*Al(C2H5)3 decomposition to *Al(C2H5)2 + *C2H5 over the Al-terminated (100) facet of RuAl already covered by 11.2 F adatoms per nm², simulation cell of 1.07 nm² in the surface plane by harmonic transition-state theory on optB88-vdW//rev-vdW-DF2 (remark: the same calculation in rev-vdW-DF2 missed its lab check on clean surfaces' barriers; the layer rearranges into a higher form than its reference, and a lower one may exist; it may split as it lands; may be too fast, as any rise to the separated fragments isn't counted) → log10 of the rate constant of the forward reaction in s⁻¹ at 200 °C 12.3, log10 of the rate constant of the forward reaction in s⁻¹ at 300 °C 12.4, log10 of the rate constant of the forward reaction in s⁻¹ at 400 °C 12.5
reaction Ir(MeCp)(cod)* → Ir(MeCp)* + cod* on Ir(211) precovered with 5.5 H per nm², 1.82 nm² cell, cod: 1,5-cyclooctadiene by harmonic transition-state theory on rev-vdW-DF2 (remark: this method missed its lab check on clean surfaces' barriers; an adsorbate's ring lies on the surface, and has nearly left its metal; the barrier may be far too high, as the path may not begin at the reactant's lowest pose; a lower path may have been missed; may be too fast, as any rise to the separated fragments isn't counted) → log10 of the rate constant of the forward reaction in s⁻¹ at 200 °C 4.7, log10 of the rate constant of the forward reaction in s⁻¹ at 300 °C 6.1, log10 of the rate constant of the forward reaction in s⁻¹ at 400 °C 7.1
Ni(CH2CHCH2)2_ads + H_ads → Ni(CH2CHCH2)_ads + CH3CHCH2_ads on the NiSi(010) surface (axes b < a < c) terminated by both Ni and Si by harmonic transition-state theory on rev-vdW-DF2 (remark: this method missed its lab check on barriers; a much lower path may exist; only an estimate, as no saddle converged) → log10 of the forward rate constant in s⁻¹ at 200 °C, per site at unit coverages -6.7, log10 of the forward rate constant in s⁻¹ at 300 °C, per site at unit coverages -3.0, log10 of the forward rate constant in s⁻¹ at 400 °C, per site at unit coverages -0.5, log₁₀(k_−1/s⁻¹), reverse step, per site with θ = 1 for each reacting adsorbate, T = 300 °C -14.0
reaction ZrHI3* → ZrI3* + H* on Al-terminated D023-ZrAl3(110) by harmonic transition-state theory on RPBE//rev-vdW-DF2 → log10 of the rate constant of the forward reaction in s⁻¹ at 200 °C 8.4, log10 of the rate constant of the forward reaction in s⁻¹ at 300 °C 9.3, log10 of the rate constant of the forward reaction in s⁻¹ at 400 °C 9.9, log₁₀(k_−1/s⁻¹), reverse step, per site with θ = 1 for each reacting adsorbate, T = 300 °C 11.8
reaction Mo(PF3)6* → Mo(PF3)5* + PF3* on Si-terminated tetragonal MoSi2(112) precovered with 1.8 PF3 per nm², simulation cell of 1.65 nm² in the surface plane by harmonic transition-state theory on r2SCAN+rVV10//rev-vdW-DF2 (remark: the same calculation in rev-vdW-DF2 missed its lab check on clean surfaces' barriers; the layer rearranges into a lower form than its reference; counts from the reactant's rearranged layer; may be too fast, as any rise to the separated fragments isn't counted) → log10 of the rate constant of the forward reaction in s⁻¹ at 200 °C -0.7, log10 of the rate constant of the forward reaction in s⁻¹ at 300 °C 1.7, log10 of the rate constant of the forward reaction in s⁻¹ at 400 °C 3.4
reaction RhCl(CO)2* + H* → Rh(CO)2* + HCl* on Rh(211) precovered with 11.2 H per nm², simulation cell of 1.07 nm² in the surface plane by harmonic transition-state theory on RPBE//rev-vdW-DF2 (remark: the barrier may be too low, as DFT didn't follow the whole path; DFT didn't follow the whole path; may be too fast, as any rise to the separated fragments isn't counted) → log10 of the forward rate constant in s⁻¹ at 200 °C, per site at unit coverages 5.0, log10 of the forward rate constant in s⁻¹ at 300 °C, per site at unit coverages 6.7, log10 of the forward rate constant in s⁻¹ at 400 °C, per site at unit coverages 8.0
the reaction Ru(acac)2(CO)2* → Ru(acac)2(CO)* + CO* on Ru(0001) precovered with 5.7 CO per nm², 1.59 nm² cell, acac: acetylacetonate by harmonic transition-state theory on optB88-vdW//rev-vdW-DF2 (remark: the same calculation in rev-vdW-DF2 missed its lab check on clean surfaces' barriers; may be too fast, as any rise to the separated fragments isn't counted) → log10 of the rate constant of the forward reaction in s⁻¹ at 200 °C 10.2, log10 of the rate constant of the forward reaction in s⁻¹ at 300 °C 10.8, log10 of the rate constant of the forward reaction in s⁻¹ at 400 °C 11.2
bond cleavage in Si3H8* giving SiH3SiH2SiH2* + H* on Si-terminated C54-TiSi2(111) after preadsorption of 15.4 F atoms nm⁻², simulation cell of 1.36 nm² in the surface plane by harmonic transition-state theory on optB88-vdW//rev-vdW-DF2 (remark: the same calculation in rev-vdW-DF2 missed its lab check on clean surfaces' barriers; the surface itself rearranges; the layer rearranges into a lower form than its reference; an adsorbed state may be short-lived; it may split as it lands; the layer has a lower arrangement that the search missed; counts from the reactant's rearranged layer; may include a further rebuilding of the surface) → log10 of the rate constant of the forward reaction in s⁻¹ at 200 °C -3.8, log10 of the rate constant of the forward reaction in s⁻¹ at 300 °C -1.2, log10 of the rate constant of the forward reaction in s⁻¹ at 400 °C 0.7
the reaction SiCl4* → SiCl3* + Cl* on Si-terminated Mo3Si(110) precovered with 7.4 Cl per nm², 1.35 nm² cell by harmonic transition-state theory on optB88-vdW//rev-vdW-DF2 (remark: the same calculation in rev-vdW-DF2 missed its lab check on clean surfaces' barriers; the layer rearranges into a higher form than its reference, and a lower one may exist; may be too fast, as any rise to the separated fragments isn't counted) → log10 of the rate constant of the forward reaction in s⁻¹ at 200 °C -7.4, log10 of the rate constant of the forward reaction in s⁻¹ at 300 °C -4.0, log10 of the rate constant of the forward reaction in s⁻¹ at 400 °C -1.7, log₁₀ of the reaction probability per gas-surface collision at 300 °C, without blocking by the layer -16.0
dissociation of adsorbed (CH3)2NNH2 into adsorbed CH3N(CH2)NH2 and H on C6H6-precovered Mo(110) (1.7 C6H6 per nm²), simulation cell of 1.75 nm² in the surface plane by harmonic transition-state theory on r2SCAN+rVV10//rev-vdW-DF2 (remark: the same calculation in rev-vdW-DF2 missed its lab check on clean surfaces' barriers; may be too fast, as any rise to the separated fragments isn't counted) → log10 of the rate constant of the forward reaction in s⁻¹ at 200 °C 10.0, log10 of the rate constant of the forward reaction in s⁻¹ at 300 °C 10.5, log10 of the rate constant of the forward reaction in s⁻¹ at 400 °C 10.8
dissociation SiHCl3* → SiCl3* + H* on the mixed Ru/Si-terminated RuSi(110) surface (CsCl structure) precovered with 16.5 Ru atoms per nm², simulation cell of 0.97 nm² in the surface plane by harmonic transition-state theory on r2SCAN+rVV10//rev-vdW-DF2 (remark: the same calculation in rev-vdW-DF2 missed its lab check on clean surfaces' barriers; the program warned about an electronic state; an adsorbed state may be short-lived; it may split as it lands; the saddle is mainly another motion than the bond's breaking; may be too fast, as any rise to the separated fragments isn't counted) → log10 of the rate constant of the forward reaction in s⁻¹ at 200 °C 11.0, log10 of the rate constant of the forward reaction in s⁻¹ at 300 °C 11.3, log10 of the rate constant of the forward reaction in s⁻¹ at 400 °C 11.4
elementary step CH3OH* → CH3O* + H* at the Hf/N-terminated (100) surface of HfN by harmonic transition-state theory on RPBE//rev-vdW-DF2 → log10 of the rate constant of the forward reaction in s⁻¹ at 200 °C 10.0, log10 of the rate constant of the forward reaction in s⁻¹ at 300 °C 10.5, log10 of the rate constant of the forward reaction in s⁻¹ at 400 °C 10.8, log₁₀(k_−1/s⁻¹), reverse step, per site with θ = 1 for each reacting adsorbate, T = 300 °C -5.6, log10 of the reactive sticking coefficient at 300 °C -3.4
Ni(CO)4(ads) → Ni(CO)3(ads) + CO(ads) on NiAl(100) with Al termination by harmonic transition-state theory on rev-vdW-DF2 (remark: this method missed its lab check on barriers; it probably has a faster way to split; no saddle, as the path falls straight to the products) → log10 of the rate constant of the forward reaction in s⁻¹ at 200 °C 13.0, log10 of the rate constant of the forward reaction in s⁻¹ at 300 °C 13.1, log10 of the rate constant of the forward reaction in s⁻¹ at 400 °C 13.1, log₁₀(k_−1/s⁻¹), reverse step, per site with θ = 1 for each reacting adsorbate, T = 300 °C 3.1, log10 of the reactive sticking coefficient at 300 °C 0.0
the reaction AlH(CH3)2* → AlH(CH3)* + CH3* on Al-terminated θ-CuAl2(001) precovered with 9.6 Cl per nm², 1.46 nm² cell by harmonic transition-state theory on RPBE//rev-vdW-DF2 (remark: the surface itself rearranges; the layer rearranges into a higher form than its reference, and a lower one may exist; the layer has a lower arrangement that the search missed; the barrier may be too high, as the path starts above the reactants' lowest state; may include a further rebuilding of the surface) → log10 of the rate constant of the forward reaction in s⁻¹ at 200 °C -3.5, log10 of the rate constant of the forward reaction in s⁻¹ at 300 °C -1.0, log10 of the rate constant of the forward reaction in s⁻¹ at 400 °C 0.8
elementary step SiH2F* → SiH2* + F* at the Co/Si-terminated (110) surface of CoSi2 by harmonic transition-state theory on r2SCAN+rVV10//rev-vdW-DF2 (remark: the same calculation in rev-vdW-DF2 missed its lab check on barriers) → log10 of the rate constant of the forward reaction in s⁻¹ at 200 °C 3.5, log10 of the rate constant of the forward reaction in s⁻¹ at 300 °C 5.2, log10 of the rate constant of the forward reaction in s⁻¹ at 400 °C 6.3, log₁₀(k_−1/s⁻¹), reverse step, per site with θ = 1 for each reacting adsorbate, T = 300 °C 6.3
TiF4* dissociation to TiF3* + F* on the (110) face of Al-terminated Al3Ti carrying 7.1 CH3 per nm², simulation cell of 1.4 nm² in the surface plane by harmonic transition-state theory on r2SCAN+rVV10//rev-vdW-DF2 (remark: the same calculation in rev-vdW-DF2 missed its lab check on clean surfaces' barriers; the surface itself rearranges; the layer rearranges into a lower form than its reference; an adsorbed state may be short-lived; the layer has a lower arrangement that the search missed; counts from the reactant's rearranged layer; the top may be too high, as its layer is in a higher form than the reactant's; the search may have missed a lower arrangement of the layer; the layer is metastable; may be too fast, as any rise to the separated fragments isn't counted) → log10 of the rate constant of the forward reaction in s⁻¹ at 200 °C 1.8, log10 of the rate constant of the forward reaction in s⁻¹ at 300 °C 3.7, log10 of the rate constant of the forward reaction in s⁻¹ at 400 °C 5.0
reaction Mo(CH3C(CH2)(CH3)N)((CH3)3CN)(N(CH3)2)2* → Mo((CH3)3CN)(N(CH3)2)2* + CH3C(CH2)(CH3)N* on Si-terminated Mo5Si3(110) by harmonic transition-state theory on rev-vdW-DF2 (remark: this method missed its lab check on barriers) → log10 of the rate constant of the forward reaction in s⁻¹ at 200 °C 2.6, log10 of the rate constant of the forward reaction in s⁻¹ at 300 °C 4.9, log10 of the rate constant of the forward reaction in s⁻¹ at 400 °C 6.5, log₁₀(k_−1/s⁻¹), reverse step, per site with θ = 1 for each reacting adsorbate, T = 300 °C -6.9
splitting of CH2C(O)CHC(CH)O* into co-products CH2C(O)CHCO* and CH* on the (111) face of platinum by harmonic transition-state theory on optB88-vdW//rev-vdW-DF2 (remark: the same calculation in rev-vdW-DF2 missed its lab check on barriers) → log10 of the rate constant of the forward reaction in s⁻¹ at 200 °C 4.1, log10 of the rate constant of the forward reaction in s⁻¹ at 300 °C 5.6, log10 of the rate constant of the forward reaction in s⁻¹ at 400 °C 6.8, log₁₀(k_−1/s⁻¹), reverse step, per site with θ = 1 for each reacting adsorbate, T = 300 °C -0.8
the reaction Al(N(CH3)2)3I* → Al(N(CH3)2)3* + I* on Al/Cu-terminated η2-CuAl(001) (axes b < c < a) by harmonic transition-state theory on RPBE//rev-vdW-DF2 → log10 of the rate constant of the forward reaction in s⁻¹ at 200 °C 8.1, log10 of the rate constant of the forward reaction in s⁻¹ at 300 °C 9.1, log10 of the rate constant of the forward reaction in s⁻¹ at 400 °C 9.8, log₁₀(k_−1/s⁻¹), reverse step, per site with θ = 1 for each reacting adsorbate, T = 300 °C 2.5
surface reaction SiCl3F(a) → SiCl2F(a) + Cl(a) on the Si termination of HfSi(210) (unit cell axes b < c < a) by harmonic transition-state theory on optB88-vdW//rev-vdW-DF2 (remark: the same calculation in rev-vdW-DF2 missed its lab check on barriers; the saddle is mainly another motion than the bond's breaking) → log10 of the rate constant of the forward reaction in s⁻¹ at 200 °C 10.3, log10 of the rate constant of the forward reaction in s⁻¹ at 300 °C 10.7, log10 of the rate constant of the forward reaction in s⁻¹ at 400 °C 10.9, log₁₀(k_−1/s⁻¹), reverse step, per site with θ = 1 for each reacting adsorbate, T = 300 °C -8.4, log10 of the reactive sticking coefficient at 300 °C -0.3